DFT results

We ran DFT (r2SCAN) on Ca3Na2O9Ta2 in R32 and found that its magnitude of the Ta quadrupole coupling constant is 1860 MHz and its frequency of the uppermost Ta NQR line is 399 MHz.
We ran r²SCAN+U on CrO6PbSb in P-31c and found that its magnitude of the O quadrupole coupling constant is 6.83 MHz and its frequency of the uppermost O NQR line is 1.89 MHz.